NaTh in Cmmm, orthorhombic
functional: PET-MAD-S 1.6 (machine-learned potential)
remark: doubtful: the cell and its end members may not have kept one structure
mixing enthalpy (reference states: Th and Na, both in space group Fm-3m): 281.5 meV/atom